Simulation summary

Task: estimate the LAK on r²SCAN geometries result for an O atom (bonded to 2 In and 2 Zn; to 1 In and 2 Zn without the defect; 3.79 Å from the defect) at an O vacancy holding one H (charge +1; as H on metal; the missing O was bonded to 2 Ga and 1 Zn; nearest metals Ga at 1.7 Å, Zn at 1.8 Å, Ga at 2.1 Å, Zn at 3.6 Å and In at 3.6 Å) in InGaZnO$_4$ (amorphous, quench rate = 3 K/ps) (remark: such values missed their lab check; a learned potential made the glass; includes a lasting rearrangement of the glass).
Answer: oxygen-17 quadrupolar coupling C_Q -2.05 MHz